Within r2SCAN, interstitial H in amorphous In-Al-Zn oxide (In:Al:Zn = 3:1:2) (154-atom sample no. 6) (remark: a learned potential made the glass; not checked against measurements) is found to have a mean energy over all O sites, relative to the most stable form found (charge +1) of 0.60 eV and a standard deviation of the energy over all O sites (charge +1) of 0.36 eV.